Calculated properties

formula  case  method  remark  result
bare (111)-oriented iridium surface  surface Ir atom (bonded to 9 Ir, and to F of the adsorbate; level with the adsorbate-free surface's top heavy atom; one of 2 alike) beside the adsorbed product of the step WF5* → WF4* + F* (earlier: WF6 dissociates at its bond to F), coverage 0.98 per nm²  RPBE ΔSCF on r2SCAN+rVV10 geometries  its lab check passed, but had no case like this; the product may have lower forms  Ir 4f7/2 core-level binding energy relative to EF (calibrated against one experimental peak) 60.92 eV; Ir 4f7/2 CLS relative to the substrate component 0.11 eV
bare IrO2(110)  -  PBEsol ΔSCF on r2SCAN+rVV10 geometries  its lab check passed, but had no case like this; the thin slab distorts; its calibration, in a metal, may not carry over  Ir 4f7/2 core-level binding energy of interior atoms in the bulk, relative to EF and calibrated against one experimental line 61.87 eV